First-principles data

1. rubidium hydrogen selenide (space group P2_1/m, #11): rSCAN (remark: doubtful: it includes the strain energy of another functional's geometry) formation energy -0.81 eV atom⁻¹
2. IrLiSe2 (space group R-3m, #166): hybrid DFT (HSE06) formation energy -0.74 eV atom⁻¹